RPBE run on Ta2NbSi6 (space group C222), +2% biaxial strain in the (001) plane finished: DOS within ~0.2 eV of EF = 0.326 states/eV per atom